Calculated properties

compound  space group  system  method  density of states N(E) averaged over approximately EF ± 0.2 eV [states/eV per atom]
(112̄0)-oriented ordered HfSb₀.₅As₀.₂₅P₀.₂₅ surface  P3̄m1  9.5 Å film  HISS  0.236